Hf3Zr3ZnBi2 (P31m), neutral Hf-on-Bi antisite, 27-atom cell by HSE06 hybrid DFT => density of states N(E) averaged over approximately EF ± 0.4 eV 0.520 states/eV per atom
Ti2Ni2Al (P4/mbm, no. 127), substitutional silver on the nickel site, substitution level 1/12 by BEEF-vdW => density of states N(E) averaged over approximately EF ± 0.4 eV 0.748 states/eV per atom
Sr4BiTe3 (Pm-3m, no. 221), substitutional sulfur on the tellurium site, substitution level 1/12 by r2SCAN meta-GGA => density of states N(E) averaged over approximately EF ± 0.4 eV 0.496 states/eV per atom
Cr3Si-type V3Pt, substitutional hafnium on the vanadium site, 4.17% Hf doping by HSE06 hybrid DFT => density of states N(E) averaged over approximately EF ± 0.4 eV 0.735 states/eV per atom
Pu2Ir3Rh3B4 (P6/mmm, no. 191), substitutional yttrium on the plutonium site (next to 6 B, 2 Pu and 12 Rh), substitution level 1/4 by HSE06 hybrid DFT => density of states N(E) averaged over approximately EF ± 0.4 eV 0.482 states/eV per atom, DOS spin polarization near EF 45.37 %, total spin magnetic moment of the cell 13.74 Bohr magnetons, largest atomic spin magnetic moment 4.928 Bohr magnetons
YZr5In6 (Immm, no. 71) by r2SCAN meta-GGA => density of states N(E) averaged over approximately EF ± 0.4 eV 0.661 states/eV per atom
BaAg6In6 (C2/m) by r²SCAN+SOC => density of states N(E) averaged over approximately EF ± 0.4 eV 0.301 states/eV per atom
Zr4InN2 (Cmcm), Cd substituting for In, 1 in 4 by r2SCAN meta-GGA => density of states N(E) averaged over approximately EF ± 0.4 eV 0.362 states/eV per atom
CaScS2 (R-3m, no. 166) by rev-vdW-DF2 => density of states N(E) averaged over approximately EF ± 0.4 eV 0.428 states/eV per atom
MgLa2Zn4Si3 (P-4m2, no. 115), substitutional nickel on the zinc site (site 3 of 3), 6.25% Ni doping by vdW-DF2 => density of states N(E) averaged over approximately EF ± 0.4 eV 0.307 states/eV per atom
Nb2RhS6, neutral sulfur vacancy (site 1 of 3) in a sheet, 45-atom simulation cell by rev-vdW-DF2 => density of states N(E) averaged over approximately EF ± 0.4 eV 0.329 states/eV per atom
MgPt2Ga (I4/mmm), Cd substituting for Mg, 1 in 8 by HSEsol => density of states N(E) averaged over approximately EF ± 0.4 eV 0.192 states/eV per atom
TiMoC (I41md, no. 109) by r2SCAN meta-GGA => density of states N(E) averaged over approximately EF ± 0.4 eV 0.613 states/eV per atom
barium cuprate (P3121, no. 152) by r2SCAN meta-GGA => density of states N(E) averaged over approximately EF ± 0.4 eV 0.522 states/eV per atom
Ba2TiNbO6 (Fm-3m, no. 225), neutral barium vacancy, 40-atom simulation cell by r2SCAN meta-GGA => density of states N(E) averaged over approximately EF ± 0.4 eV 0.180 states/eV per atom
B2 nickel monoaluminide (Pm-3m, no. 221) by HISS => density of states N(E) averaged over approximately EF ± 0.4 eV 0.267 states/eV per atom
Hf3Ti4N7 (R3m, no. 160) by r2SCAN meta-GGA => density of states N(E) averaged over approximately EF ± 0.4 eV 0.377 states/eV per atom
CsNi2F6 (I41/amd), neutral Cs vacancy, 36-atom cell by r2SCAN meta-GGA => density of states N(E) averaged over approximately EF ± 0.4 eV 0.250 states/eV per atom, DOS spin polarization near EF 52.24 %, total spin magnetic moment of the cell 11 Bohr magnetons, largest atomic spin magnetic moment 1.304 Bohr magnetons
Ca2Pt7GaSi3 (I-4m2, no. 119), neutral platinum vacancy (site 2 of 4), 26-atom simulation cell by r²SCAN+D3(BJ)-ATM+SOC => density of states N(E) averaged over approximately EF ± 0.4 eV 0.284 states/eV per atom
mitrofanovite Pt3Te4 (R-3m), Zr substituting for Pt (next to 3 Pt and 3 Te), 1 in 12 by DFT (PBEsol) => density of states N(E) averaged over approximately EF ± 0.4 eV 0.374 states/eV per atom
Ni5Ga2Sb (I4/mmm, no. 139) by HSE06 hybrid DFT => density of states N(E) averaged over approximately EF ± 0.4 eV 0.365 states/eV per atom
Hf4P5 (I4/m, no. 87) by MS-B86bl => density of states N(E) averaged over approximately EF ± 0.4 eV 0.273 states/eV per atom
Zr3CuAl3Si2 (P31m, no. 157) by r²SCAN+SOC (remark: doubtful: the average over energy may be far from the value at the Fermi level itself, and can even change the other way) => density of states N(E) averaged over approximately EF ± 0.4 eV 0.355 states/eV per atom
trinickel tetrasulfide (I41/amd, no. 141), substitutional manganese on the nickel site (4-fold site), substitution level 1/12 by DFT (PBEsol) => density of states N(E) averaged over approximately EF ± 0.4 eV 0.582 states/eV per atom